Calculated properties

Formula, Case, Method, Remark, Result
amorphous ZrO2 capacitor with TiN(001) electrodes, model's 11 Zr atoms bonded to six O in the amorphous ZrO2 in a stack, PBEsol on r²SCAN geometries, "atoms' shifts narrowly missed their lab check; one small model of the interface; the stack has a lower, rebuilt form; the shift's zero is unsure by a few tenths of an eV", average initial-state Zr 3d binding energy minus the mean value in the amorphous ZrO2 layer 3–5.5 Å from the metal 0.01 eV; minimum initial-state Zr 3d binding energy minus the mean value in the amorphous ZrO2 layer 3–5.5 Å from the metal -0.37 eV; highest initial-state Zr 3d chemical shift referenced to the mean peak position in amorphous ZrO2 between 3 and 5.5 Å from the metal 0.51 eV
orthorhombic Hf0.5Zr0.5O2 between TiN(111) electrodes, model's 3 Zr atoms bonded to five O in the orthorhombic Hf0.5Zr0.5O2 in a stack, PBEsol on r²SCAN geometries, atoms' shifts narrowly missed their lab check; one small model of the interface; the stack's own moments are left out; the shift's zero is unsure by a few tenths of an eV, mean initial-state Zr 3d binding-energy shift (relative to the mean line 3 to 5.5 Å from the metal in the orthorhombic Hf0.5Zr0.5O2) -1.55 eV; lowest initial-state Zr 3d binding-energy shift (relative to the mean line 3 to 5.5 Å from the metal in the orthorhombic Hf0.5Zr0.5O2) -1.63 eV; highest initial-state Zr 3d binding-energy shift (relative to the mean line 3 to 5.5 Å from the metal in the orthorhombic Hf0.5Zr0.5O2) -1.45 eV
Hf0.5Zr0.5O2 on SiO2 (both amorphous), model's 8 Zr atoms bonded to seven O in the amorphous Hf0.5Zr0.5O2 in a stack, PBEsol on HSE06 geometries, atoms' shifts narrowly missed their lab check; one small model of the interface, "⟨ΔE_B⟩ of Zr 3d (initial state, zero at the mean line inside the amorphous Hf0.5Zr0.5O2) 0.07 eV; minimum Zr 3d binding energy shift without final-state screening, measured from the average line inside the amorphous Hf0.5Zr0.5O2 -0.35 eV; highest Zr 3d core-level BE shift excluding final-state effects, referenced to the mean line inside the amorphous Hf0.5Zr0.5O2 0.63 eV"
amorphous ZrO2 film between (111)-oriented platinum electrodes, model's 4 Zr atoms bonded to five O and one Pt in the amorphous ZrO2 in a stack, PBEsol on r²SCAN geometries, atoms' shifts narrowly missed their lab check; one small model of the interface; the shift's zero is unsure by a few tenths of an eV, average initial-state Zr 3d binding energy minus the mean value in the amorphous ZrO2 layer 3–5.5 Å from the metal 0.09 eV; minimum initial-state Zr 3d binding energy minus the mean value in the amorphous ZrO2 layer 3–5.5 Å from the metal -0.15 eV; highest initial-state Zr 3d chemical shift referenced to the mean peak position in amorphous ZrO2 between 3 and 5.5 Å from the metal 0.32 eV
W(001)/orthorhombic Hf0.5Zr0.5O2/W(001) stack, model's 7 Zr atoms bonded to six O in the orthorhombic Hf0.5Zr0.5O2 in a stack, PBEsol on r²SCAN geometries, atoms' shifts narrowly missed their lab check; one small model of the interface; the shift's zero is unsure by a few tenths of an eV, mean initial-state Zr 3d binding-energy shift (relative to the mean line 3 to 5.5 Å from the metal in the orthorhombic Hf0.5Zr0.5O2) -0.25 eV; lowest initial-state Zr 3d binding-energy shift (relative to the mean line 3 to 5.5 Å from the metal in the orthorhombic Hf0.5Zr0.5O2) -0.48 eV; highest initial-state Zr 3d binding-energy shift (relative to the mean line 3 to 5.5 Å from the metal in the orthorhombic Hf0.5Zr0.5O2) -0.08 eV